Calculations on ordered BaFeRhAs1.5P0.5 [No. 5] (at 4.5 GPa) with DFT-r2SCAN yield a N(E) within ~0.2 eV of E_F of 0.444 states/eV per atom.
Calculations on Hf2Si [No. 140] with SCAN yield a N(E) within ~0.2 eV of E_F of 0.390 states/eV per atom.